First-principles data

Compound  Symmetry  System  Theory  Result
Ta$_{2}$Si$_{4}$O$_{13}$  P321  -  a learned potential, harmonic, on a structure that the potential relaxed and DFT didn't  lowest optical phonon at Γ (negative if imaginary) by a learned potential 38 cm⁻¹; highest phonon at Γ without the LO shift by a learned potential 1230 cm⁻¹; lowest phonon among the waves that double the cell (negative if imaginary) by a learned potential 29 cm⁻¹; most imaginary phonon (negative, or 0 if there is none) by a learned potential 0 cm⁻¹; top of the phonon spectrum by a learned potential 1244 cm⁻¹; mean phonon frequency by a learned potential 503 cm⁻¹
Na$_{4}$CaFe$_{3}$P$_{4}$O$_{16}$  P2$_{1}$/c  -  a learned potential, harmonic, on a structure that the potential relaxed and DFT didn't  lowest optical phonon at Γ (negative if imaginary) by a learned potential 86 cm⁻¹; highest phonon at Γ without the LO shift by a learned potential 1179 cm⁻¹; lowest phonon among the waves that double the cell (negative if imaginary) by a learned potential 57 cm⁻¹; most imaginary phonon (negative, or 0 if there is none) by a learned potential 0 cm⁻¹; top of the phonon spectrum by a learned potential 1185 cm⁻¹; mean phonon frequency by a learned potential 438 cm⁻¹
CaCoTi$_{2}$O$_{6}$  P4$_{2}$/nmc  element: Co  a learned potential, harmonic, on a structure that the potential relaxed and DFT didn't  lowest optical phonon at Γ (negative if imaginary) by a learned potential -72 cm⁻¹; highest phonon at Γ without the LO shift by a learned potential 801 cm⁻¹; lowest phonon among the waves that double the cell (negative if imaginary) by a learned potential -60 cm⁻¹; most imaginary phonon (negative, or 0 if there is none) by a learned potential -72 cm⁻¹; top of the phonon spectrum by a learned potential 822 cm⁻¹
TmZr$_{2}$Te$_{3}$  P$\bar{6}$2m  element: Te  a learned potential, harmonic, on a structure that the potential relaxed and DFT didn't  lowest optical phonon at Γ (negative if imaginary) by a learned potential 77 cm⁻¹; highest phonon at Γ without the LO shift by a learned potential 204 cm⁻¹; lowest phonon among the waves that double the cell (negative if imaginary) by a learned potential 55 cm⁻¹; most imaginary phonon (negative, or 0 if there is none) by a learned potential 0 cm⁻¹; top of the phonon spectrum by a learned potential 206 cm⁻¹; mean phonon frequency by a learned potential 137 cm⁻¹
CsNbO2F2  Amm2  -  a learned potential, harmonic, on a structure that the potential relaxed and DFT didn't  lowest optical phonon at Γ (negative if imaginary) by a learned potential 48 cm⁻¹; highest phonon at Γ without the LO shift by a learned potential 716 cm⁻¹; lowest phonon among the waves that double the cell (negative if imaginary) by a learned potential -54 cm⁻¹; most imaginary phonon (negative, or 0 if there is none) by a learned potential -54 cm⁻¹; top of the phonon spectrum by a learned potential 985 cm⁻¹
Ca$_{2}$V$_{2}$O$_{7}$ (calcium pyrovanadate)  Ima2  -  a learned potential, harmonic, on a structure that the potential relaxed and DFT didn't  lowest optical phonon at Γ (negative if imaginary) by a learned potential 57 cm⁻¹; highest phonon at Γ without the LO shift by a learned potential 917 cm⁻¹; lowest phonon among the waves that double the cell (negative if imaginary) by a learned potential 25 cm⁻¹; most imaginary phonon (negative, or 0 if there is none) by a learned potential 0 cm⁻¹; top of the phonon spectrum by a learned potential 931 cm⁻¹; mean phonon frequency by a learned potential 380 cm⁻¹
YAl$_{3}$C$_{3}$  P6$_{3}$/mmc  -  a learned potential, harmonic, on a structure that the potential relaxed and DFT didn't  lowest optical phonon at Γ (negative if imaginary) by a learned potential 68 cm⁻¹; highest phonon at Γ without the LO shift by a learned potential 842 cm⁻¹; lowest phonon among the waves that double the cell (negative if imaginary) by a learned potential -86 cm⁻¹; most imaginary phonon (negative, or 0 if there is none) by a learned potential -86 cm⁻¹; top of the phonon spectrum by a learned potential 842 cm⁻¹
Tb$_{2}$MgGeO$_{6}$  P2$_{1}$/c  element: Ge  a learned potential, harmonic, on a structure that the potential relaxed and DFT didn't  lowest optical phonon at Γ (negative if imaginary) by a learned potential 93 cm⁻¹; highest phonon at Γ without the LO shift by a learned potential 711 cm⁻¹; lowest phonon among the waves that double the cell (negative if imaginary) by a learned potential 75 cm⁻¹; most imaginary phonon (negative, or 0 if there is none) by a learned potential 0 cm⁻¹; top of the phonon spectrum by a learned potential 722 cm⁻¹; mean phonon frequency by a learned potential 365 cm⁻¹